Formula; Symmetry; Case; Theory; Result
AgCuIn; Cm; -; PBEsol; formation energy from the elements 0.02 eV/atom
InGaAl2O6; Cm; under biaxial strain of +1.5% in the (010) plane; PBEsol; calculated Eg^dir 2.635 eV